First-principles data

compound  space group  method  formation enthalpy [eV per atom]  measured
MoPtO$_{4}$  I$\bar{4}$, no. 82  r2SCANh  -1.45  -
ZrC  P63/mmc  DFT-r2SCAN  -0.90  ZrC (cubic, Fm-3m): formation enthalpy = -202 kJ/mol (298 K)
ZnSr$_{2}$TeO$_{6}$  P2$_{1}$/c, no. 14  DFT-r2SCAN  -2.23  -
V$_{5}$S$_{9}$  Pnma, no. 62  DFT-r2SCAN  -1.08  -